First-principles data

PBEsol gives Ir4SeO7 (R-3) (two dopants in close proximity) an average DOS within approximately ±0.4 eV of the Fermi level of 0.572 states/eV per atom and a pair association energy (negative favors association) of -1.467 eV. r²SCAN gives Lu at the Sc position (Lu_Sc) (site 2 of 3) in Sc3HfC2Sb2 (P3m1) (substitution level 1/12) a lattice parameter a of 3.428 Å, a c of 14.10 Å, an average bond length at the dopant site (3 nearest neighbors) of 2.372 Å and a change in average atomic volume of 0.737 %. r2SCAN+rVV10 gives a neutral Al antisite on the Ti site (Al_Ti) (site 1 of 2) in Al4Ti3C6 (R-3m) (simulation box of 52 atoms) an average DOS within approximately ±0.4 eV of the Fermi level of 0.167 states/eV per atom. r²SCAN gives CrPd4(001) (I4/m) (thickness t = 7.7 Å) (remark: not the ground state) a net magnetic moment μ of 0.72 Bohr magnetons per atom. r2SCAN+rVV10 gives vanadium at the Al position in chalcopyrite silver aluminum telluride (substitution level 1/8) a substitution energy of 0.82 eV. r²SCAN gives SrAgAl5Ga (P4mm) a formation enthalpy of -0.24 eV atom⁻¹. PBEsol gives Li at the Ni position (Li_Ni) (next to 4 Cu, 1 Sb and 3 Sn) in Ni6Cu3Sn2Sb (P-3m1) (substitution level 1/24) a substitution energy of -0.27 eV. PBEsol gives a neutral Ti monovacancy (V_Ti) (site 2 of 4) in Ti9ZnIn2 (P4/mmm) (24-atom supercell, elemental reference states) an E_form of 1.93 eV. PBEsol gives Sc at the Zr position (Sc_Zr) in Zr3TiWSi3 (P-6c2) (substitution level 1/12) an average DOS within approximately ±0.4 eV of the Fermi level of 0.575 states/eV per atom. PET-MAD-S 1.6 (machine-learned potential) predicts that ordered Al0.25In0.75S (Pm) (remark: doubtful: it relaxed to a cell whose proportions differ from the given one's by over 8%) has a G_Hill of 15.79 GPa, a Young's modulus (Voigt–Reuss–Hill average) of 38.69 GPa, a highest zone-center phonon frequency of the computed cell of 418.0 cm^-1, an alloy formation enthalpy from the Pnnm parent compounds InS and AlS of 10.35 meV/atom, a Poisson's ratio (Hill) of 0.225 and a longitudinal sound speed in the polycrystalline material of 3.239 km/s. optPBE-vdW predicts that Cr at the Nb position (Cr_Nb) (site 2 of 3) in TiNb7 (I4/mmm) (substitution level 1/28) has an average DOS within approximately ±0.4 eV of the Fermi level of 1.512 states/eV per atom. r²SCAN predicts that the (010) surface of BiSb3Te6 (P21/m) (8.5 Å film) has an electron affinity (EA) of 4.25 eV. HSE06 gives CaYCu2Ge2(11-20) (P-3m1) (thickness t = 4.2 Å) (remark: doubtful: it includes the strain energy of another functional's geometry) a γ_surf of 1.23 J m-2. HSE06 predicts that YPt3P (Pm) has an average DOS within approximately ±0.4 eV of the Fermi level of 0.366 states/eV per atom. r²SCAN predicts that Zr at the Mg position (Zr_Mg) in wurtzite magnesium selenide (substitution level 1/36) has a theoretical maximum bandgap in the neighbourhood of the Fermi energy of 2.907 eV and a theoretical highest occupied to lowest unoccupied eigenvalue gap of 0.377 eV. Measurements on undoped MgSe (zincblende, F-43m) find a band gap of 4.0 eV. r²SCAN gives SrSbO2Cl (Cmcm) an effective mass of electrons of 0.73 mₑ.